First-principles data

Ga8S7Se, atomically thin sheet / HSE06@PBE / calculated VBM–CBM gap 3.3 eV